Computed values

formula & system & method & remark & result \\
\hline
H-terminated Si₀.₅Ge₀.₅(100)-(2×1) surface with one H per dimer atom & etch step (*Ge)SiF3 + HF(g) → *GeH + SiF4(g) (HF breaking the last Si-Ge back bond; once the site has reacted with 2 HF), initial Si site coordination: 3 F at 1.58/1.59/1.59 Å + 1 Ge at 2.37 Å, A_cell = 1.22 nm² & ωB97M-V//r²SCAN+rVV10 with a CCSD(T) cluster correction & not checked against measurements; one random arrangement of the alloy & adsorption energy of the reactant in the initial state, negative when bound -0.25 eV; ΔEr from isolated reactants to desorbed products -1.38 eV; reaction energy to the adsorbed products, referenced to the separated reactants, excluding desorption -1.68 eV; energy of the desorbed gaseous product relative to its adsorbed state 0.30 eV \\
single gas-phase pair of neutral Cl and Te atoms & ΔE = E_pair − ΣE_atom, lowest electronic state identified & scalar-relativistic r²SCAN & not checked against measurements & pair interaction energy at an interatomic distance of 0.6 Å 947.0 eV; pair interaction energy at an interatomic distance of 0.7 Å 566.3 eV; pair interaction energy at an interatomic distance of 0.8 Å 352.4 eV; pair interaction energy at an interatomic distance of 0.9 Å 230.4 eV; pair interaction energy at an interatomic distance of 1 Å 154.8 eV; pair interaction energy at an interatomic distance of 1.1 Å 105.3 eV \\
the aqueous equilibrium [Ga(H2O)6]³⁺ + C3H6NO2⁻ ⇌ [Ga(C3H6NO2)(H2O)4]²⁺ + 2 H2O & ligand, in any protonation state: L-alaninate & DLPNO-CCSD(T)/CBS//B3LYP-D4 plus ωB97M-V/SMD solvation with no outer waters & the same calculation in ωB97M-V/SMD missed its lab check; the method's mean absolute error on like measurements is 9.5 log units & base-10 logarithm of the binding constant K at 25 °C 24.5 \\
interstitial H near the interface of SiO2 on Si(111) & 2.5 Å into the Si from interface 2, bonded to 2 Si at charge +1, bonded to 1 Si at charge -1 & HSE06 hybrid DFT & one site in one model; this method missed its lab check & +1/-1 trap level above the silicon valence band edge 0.77 eV; EC − Et (+1/-1, Si) 0.35 eV; ε(+1/-1) − E_VBM, a-SiO₂ 4.42 eV; EC − Et (+1/-1, a-SiO₂) 3.05 eV \\